Formula & Symmetry & Theory & Shear modulus [GPa] & Young's modulus of elasticity [GPa] \\
\hline
Sc3ZrC3 & I4132 & PBEsol & 91 & 220 \\
triclinic Ta₇Te₄Se₉ & P1 & r2SCAN+rVV10 & 42 & 102 \\
TaNi2Pd & I4/mmm & r2SCAN & 95 & 251 \\
monoclinic Ba₂Mg₂Bi₃ & C2/m & r2SCAN+rVV10 & 22 & 54 \\